DFT results

alpha-quartz SiO2, Li interstitial defect, at the global minimum of its migration energy profile by DFT (PBEsol) (remark: not checked against measurements) => algebraically smallest eigenvalue of P_ij, the elastic dipole tensor, in the +1 charge state with E_F at the valence-band edge (positive if the crystal expands) 0.0 eV, middle eigenvalue of the elastic dipole tensor, charge state +1, E_F at the valence band maximum (positive for lattice expansion) 0.8 eV, largest eigenvalue of the defect force-dipole tensor at charge +1, with the Fermi level at the valence band edge (positive when the defect expands the lattice) 1.9 eV
C in Fd-3m, no. 227, substitutional vanadium, minimum-energy configuration at every charge state by hybrid DFT (HSE06) => algebraically smallest eigenvalue of P_ij, the elastic dipole tensor, in the +1 charge state with E_F at the valence-band edge (positive if the crystal expands) 8.7 eV, middle eigenvalue of the elastic dipole tensor, charge state +1, E_F at the valence band maximum (positive for lattice expansion) 37.2 eV, largest eigenvalue of the defect force-dipole tensor at charge +1, with the Fermi level at the valence band edge (positive when the defect expands the lattice) 37.2 eV
AlN, C interstitial defect, minimum-energy configuration at every charge state by hybrid DFT (HSE06) (remark: the spin is unsure; not checked against measurements) => algebraically smallest eigenvalue of P_ij, the elastic dipole tensor, in the 0 charge state (positive if the crystal expands) 14.7 eV, median of the three elastic dipole tensor eigenvalues for the defect with charge 0 (positive when the crystal tends to expand) 14.9 eV, largest principal value of the elastic dipole tensor in charge state 0 (positive for lattice expansion) 22.3 eV
β-Ga2O3 in C2/m, no. 12, K at the Ga position, minimum-energy configuration at every charge state by hybrid DFT (HSE06) (remark: not checked against measurements) => algebraically smallest eigenvalue of P_ij, the elastic dipole tensor, in the -2 charge state with E_F at the valence-band edge (positive if the crystal expands) 17.9 eV, middle eigenvalue of the elastic dipole tensor, charge state -2, E_F at the valence band maximum (positive for lattice expansion) 20.2 eV, largest eigenvalue of the defect force-dipole tensor at charge -2, with the Fermi level at the valence band edge (positive when the defect expands the lattice) 24.4 eV
GaN, complex of a N monovacancy and a H interstitial defect, minimum-energy configuration at every charge state by DFT (r2SCAN) (remark: not checked against measurements) => algebraically smallest eigenvalue of P_ij, the elastic dipole tensor, in the 0 charge state (positive if the crystal expands) -3.3 eV, median of the three elastic dipole tensor eigenvalues for the defect with charge 0 (positive when the crystal tends to expand) 0.1 eV, largest principal value of the elastic dipole tensor in charge state 0 (positive for lattice expansion) 9.8 eV
argutite (GeO2), complex of Ti at the Ge position and a Ge monovacancy, at the global minimum of its migration energy profile by hybrid DFT (HSE06) (remark: a rival form or path lies close; not checked against measurements) => algebraically smallest eigenvalue of P_ij, the elastic dipole tensor, in the -4 charge state with E_F at the valence-band edge (positive if the crystal expands) 13.5 eV, middle eigenvalue of the elastic dipole tensor, charge state -4, E_F at the valence band maximum (positive for lattice expansion) 21.7 eV, largest eigenvalue of the defect force-dipole tensor at charge -4, with the Fermi level at the valence band edge (positive when the defect expands the lattice) 26.3 eV
theta-TaN, Cd at the Ta position by DFT (PBEsol) (remark: not checked against measurements) => P_min, lowest principal value of the elastic dipole tensor P_ij (P > 0 for expansion) 2.1 eV, intermediate eigenvalue of the elastic dipole tensor (positive for lattice expansion) 10.3 eV, highest principal component of the elastic dipole tensor, P_max (positive for expansion of the host) 10.3 eV
Si2N2O in Cmc21, no. 36, Ni at the Si position, minimum-energy configuration at every charge state by DFT (r2SCAN) (remark: the supercell may bias an open shell's anisotropy; not checked against measurements) => algebraically smallest eigenvalue of P_ij, the elastic dipole tensor, in the -1 charge state with E_F at the valence-band edge (positive if the crystal expands) 5.3 eV, middle eigenvalue of the elastic dipole tensor, charge state -1, E_F at the valence band maximum (positive for lattice expansion) 8.3 eV, largest eigenvalue of the defect force-dipole tensor at charge -1, with the Fermi level at the valence band edge (positive when the defect expands the lattice) 11.4 eV